{"formula": "β-GaSe", "sg": "No. 194", "case": "Ru replacing Ga, 1/16 substitution", "xc": "PBEsol", "remark": "doubtful: the moment doesn't fit the electron count, so bands are partly filled on this k-mesh", "net spin magnetic moment per cell [μB]": 0.779, "maximum local spin moment [μB]": 0.569}
{"formula": "In5Al", "sg": "No. 69", "xc": "HISS", "DOS within ~0.4 eV of EF [states/eV per atom]": 0.399}
{"formula": "YSc2Zn", "sg": "No. 123", "xc": "LDA", "DOS within ~0.4 eV of EF [states/eV per atom]": 1.331}
{"formula": "(010) Cs2Se surface", "sg": "No. 43", "case": "14.4 Å thick film", "xc": "HSE06", "calculated smallest valence-to-conduction band gap at the same k-point [eV]": 2.541}
{"formula": "YOs2Si2", "sg": "No. 139", "case": "neutral Os interstitial, 25-site supercell, all Δμ = 0 relative to the elemental phases", "xc": "PBEsol", "formation enthalpy [eV]": 4.1}
{"formula": "calcite-type FeBO3", "sg": "No. 167", "case": "neutral O vacancy, 40-atom simulation cell", "xc": "r²SCAN50", "calculated E_LUMO − E_HOMO [eV]": 4.667, "net spin magnetic moment per cell [μB]": 0.000, "maximum local spin moment [μB]": 4.451}
{"formula": "NbPt4Pd2", "case": "film, in (110) orientation,, thickness ≈ 11 Å, indices referred to the ordered cell, Zn substituted for the outermost Pd", "xc": "PBEsol", "DOS within ~0.2 eV of EF [states/eV per atom]": 0.634}
{"formula": "(100) EuHBr surface", "sg": "No. 129", "case": "10.1 Å thick film", "xc": "TASK", "E_vac − E_CBM [eV]": 0.6}
{"formula": "MgTiPtPd", "sg": "No. 216", "case": "neutral Pt antisite on the Pd site, 32-atom simulation cell", "xc": "HSE03", "DOS within ~0.4 eV of EF [states/eV per atom]": 0.590}
{"formula": "V4Cr3Ir", "sg": "P4/mmm", "case": "Hf substituting for V, 1 in 16", "xc": "OFR2", "remark": "doubtful: it includes the strain energy of another functional's geometry", "substitution energy [eV]": 0.9}
{"formula": "IrAl6Si2", "sg": "No. 157", "case": "neutral Al vacancy (4-fold site), 27-site supercell, all Δμ = 0 relative to the elemental phases", "xc": "r²SCAN", "formation enthalpy [eV]": 1.7}
{"formula": "(010) Cd3ZnS2Se2 surface", "sg": "No. 38", "case": "5.3 Å thick film", "xc": "r²SCAN", "valence band maximum below the vacuum level [eV]": 5.1}
{"formula": "Fr2NaTlCl6", "sg": "No. 225", "case": "Li replacing Na, 1/4 substitution", "xc": "HSE06", "remark": "doubtful", "calculated largest Eg near the Fermi energy [eV]": 3.116}
{"formula": "NbWB", "sg": "P21/m", "xc": "PBEsol", "calculated bandgap energy [eV]": 0.0}
{"formula": "MgSe2", "sg": "C2/m", "case": "(001) surface, 9.7 Å film", "xc": "HSE06", "calculated smallest valence-to-conduction band gap at the same k-point [eV]": 2.221}
{"formula": "CoRh2S4", "sg": "Fd-3m", "xc": "BLYP", "DOS within ~0.4 eV of EF [states/eV per atom]": 0.624}